With Boltzmann equation in r2SCAN+U, with Mg's mass set to 81, we obtain for magnesium tin oxide (Mg2Sn3O8) (P6_3mc) (temperature: 300, mass of: Mg, mass: 81.0) an off-diagonal fraction of the phonon thermal conductivity at room temperature in an r2SCAN+U BTE calculation with the mass of one atomic species changed of 4.22 %, a relative contribution of four-phonon processes to the scattering of heat-carrying modes at room temperature, from the r²SCAN+U Boltzmann transport equation with the atomic mass of one element modified of 3.0 %, a Λ_50 at room temperature (phonon BTE, r2SCAN+U, mass of one element changed) of 71.6 nm, an a-axis lattice thermal conductivity at room temperature (BTE, r2SCAN+U, atomic mass of one element modified) of 9.79 W/m-K, a r2SCAN+U phonon thermal conductivity in the b direction at room temperature from the Boltzmann transport equation with one element's atomic mass changed of 9.79 W/m-K and a κ_L along c at room temperature (r2SCAN+U BTE, modified mass for one element) of 5.66 W/m-K.

In the lab, CuGaTe2 (I-42d) shows a Young's modulus of 60.4 GPa (chalcopyrite, ultrasound). Calculations on chalcopyrite CuGaTe2 with r²SCAN yield a G-modulus of 28 GPa and a modulus of elasticity of 72 GPa.

Calculations on the (001) facet of copper cadmium gallium sulfide (CuCd2GaS4) (Cm) with r²SCAN yield a surface energy γ of 0.38 J/m^2.

With G0W0 from PBEsol, we obtain for bcc Fe an electron lifetime at 2 eV (G0W0 on PBEsol) of 4.2 fs, an electron inelastic mean free path at 2 eV (G0W0 on top of PBEsol) of 1.3 nm, an electron inelastic mean free path at 5 eV (G0W0 on top of PBEsol) of 1.2 nm, a G0W0/PBEsol hot-hole lifetime at 2 eV of 2.7 fs, an inelastic mean free path λ_h for holes at 2 eV from one-shot GW with a PBEsol starting point of 0.8 nm and a PBEsol-based G₀W₀ electron inelastic mean free path ratio (majority over minority spin) at 2 eV of 10.4.

With TASK, we obtain for Y3ONS2 (C2/m) a calculated difference between the minimum direct gap and the fundamental gap with the TASK functional of 0.09 eV.

With HSE06, we obtain for BaFe2O4 (Cmc21) a calculated E_g^dir of 4.69 eV.

Calculations on the (231) facet of NiZn4 intermetallic (I4/m) (spin-paired calculation) with r²SCAN yield a surface energy γ of 1.13 J/m^2.

With HSE06+D3, we obtain for CdSb4Te7 (P-3m1) a calculated E_g^dir of 0.30 eV, a density of 6.94 g/cm3 and a signed distance to the hull of all other phases (positive above) of 9 meV/atom.